{"formula": "hydrogenated amorphous silicon (a-Si:H) containing 10% hydrogen (H12Si108 supercell)", "case": "reaction Si-H + H2O → Si-OH + H2 of one molecule with one Si-H bond, at one 1.5 Å bond picked as typical, with the attacked Si bonded to 2 H and 2 Si, and the leaving H to 1 Si", "xc": "r²SCAN+rVV10", "remark": "barely checked against measurements; a learned potential made the glass; some cells of the glass have a lower form; probably about 0.2 eV too low, to judge by coupled cluster on molecules", "transition-state energy relative to the gas-phase molecule and pristine glass [eV]": 1.32}
{"formula": "loss of one O atom from adsorbed WOCl4 to the W(110) surface, leaving WCl4* and O*", "xc": "r²SCAN+rVV10//rev-vdW-DF2", "remark": "the same calculation in rev-vdW-DF2 missed its lab check; it probably has a faster way to split", "energy barrier for the surface reaction from the adsorbed initial state [eV]": 0.22, "saddle-point energy with respect to the gaseous reactant [eV]": -5.10}
{"formula": "gaseous VI2", "case": "name: vanadium diiodide", "xc": "B2GP-PLYP-D3(BJ)//ωB97X-D3(BJ)", "remark": "not checked against measurements; probably a little low, as the bonds to iodine come out too short", "vertical electron affinity (VEA) [eV]": 1.87}
{"formula": "Y5Al3C4", "sg": "P4/mbm", "case": "r2SCAN structure", "xc": "PBEsol + Boltzmann transport with a constant mean free path", "remark": "the same calculation in r2SCAN missed its lab check", "ordinary R_H (B ∥ a, B → 0, 295 K) [×10⁻¹⁰ m³/C]": -0.658, "ordinary weak-field Hall coefficient at 295 K with the field along the c axis (negative for electron-like carriers) [×10⁻¹⁰ m³/C]": -10.6, "orientation-averaged normal Hall coefficient at 295 K (low field, negative for n-type conduction) [×10⁻¹⁰ m³/C]": -3.97}